Within DFT (LDA), a slab cut parallel to the (110) plane of Al₂NiRu (about 10 Å thick) is found to have a computed band gap of 0.00 eV.